DFT (LDA) predicts that wurtzite ZnTe (uniaxial strain ∥ [0001]: +0.8%) has an energy relative to the unstrained cell of 0.514 meV/atom and a uniaxial stress, positive in tension of 0.752 GPa.